First-principles data

Q: What does PET-MAD-S 1.6+D3(BJ) (machine-learned potential) give for cubic ZrBa₆O₈ (Fm3̄m) (+6.75% shear strain between [110] and [001])?
A: The strain-induced change in total energy is 11.07 meV atom⁻¹ and the τ_shear is 2.523 GPa.